Calculated properties

[DFT-PBE] Na2Ir3CuB4 [C2, monoclinic]: formation energy from the elements = -0.2 eV per atom
[DFT (r2SCAN)] UAsP [P4/nmm, tetragonal]: −ΔE_rxn with H2O(s) = 0.98 eV per molecule
[PBEsol+DMFT at 600 K with a fixed double counting] NbCoPd2 [I4/mmm, tetragonal], double counting: fixed, kelvin: 600: share of the density of states projected onto magnetic ions at the poorer gap edge in dynamical mean-field theory (0 if there is no gap or a wide band sets it) = 0.0 %
[DFT (r2SCAN)] ThZr2H7 [I4_1md, tetragonal]: formation energy from the elements = -0.6 eV per atom
[DFT (r2SCAN)] CaNiIr [Imma, orthorhombic]: total magnetic moment per atom = 0.1 μB per atom
[DFT (r2SCAN)] Ba2Nb5O8 [P4/mmm, tetragonal]: formation energy from the elements = -2.6 eV per atom
[a learned potential, harmonic, on a structure that the potential relaxed and DFT didn't] GdAlWO6 [P-31c]: frequency of the softest zone-centre optic mode with a machine-learning interatomic potential (negative when imaginary) = 96 cm⁻¹, ω_max(Γ) (MLIP, no LO-TO splitting) = 825 cm⁻¹, lowest phonon frequency at cell-doubling wavevectors from a machine-learning potential (negative if imaginary) = 7 cm⁻¹, largest imaginary phonon frequency from a machine-learning potential (given as negative, 0 if none) = 0 cm⁻¹, phonon ω_max (MLIP) = 842 cm⁻¹, mean phonon frequency ⟨ω⟩ (MLIP) = 396 cm⁻¹
[DFT-PBEsol] BaV2P2 [I4/mmm, tetragonal]: V/N = 19 Å3/atom
[DFT-PBE] CaFeCrO4 [Imma]: maximum local magnetic moment = 3.39 Bohr magnetons, saturation magnetisation μ_0M_s = 0.28 T, lowest energy among non-FM spin configurations, referenced to FM = -272 meV per magnetic atom
[DFT (r2SCAN)] Rb3Mn5O12 [P-1, triclinic]: formation energy from the elements = -1.9 eV per atom
[optB86b-vdW] AgP3Se6 [R3, rhombohedral]: V/N = 24 Å3/atom
[hybrid DFT (HSE06)] Rb2Ni3S4 [Fmmm, orthorhombic]: calculated band-gap energy = 2.2 eV
[hybrid DFT (HSE06)] cesium hexafluorogermanate [P-3m1, trigonal]: formation energy from the elements = -2.9 eV per atom
[DFT-PBE] Sr2OI2 [Ibam, orthorhombic]: calculated band-gap energy = 3.3 eV
[DFT (r2SCAN)] MoOsIr [P2_1/m, monoclinic]: V/N = 14 Å3/atom
[PET-MAD, by classical dynamics at 300 K] tetragonal lanthanum vanadate [I4_1/amd, tetragonal], temperature: 1200: linear thermal expansivity at 300 K by molecular dynamics using a universal machine-learned force field = 4.1 ppm/°C